Simulation summary

| formula | space group | case | theory | result |
|---|---|---|---|---|
| cubic LaMgAuSn | F-43m | 119Sn Mössbauer spectrum | DFT-r2SCAN | isomer shift against CaSnO3 or SnO2 (Sn) 2.20 mm/s; quadrupole splitting (Sn) 0.00 mm/s |
| tetragonal RhPdZnSn | I-4m2 | 119Sn Mössbauer spectrum | DFT-r2SCAN | isomer shift against CaSnO3 or SnO2 (Sn) 1.33 mm/s; quadrupole splitting (Sn) 0.53 mm/s; field gradient Vzz (Sn) -6.44 ×10²¹ V/m²; field gradient's asymmetry (Sn) 0.00 |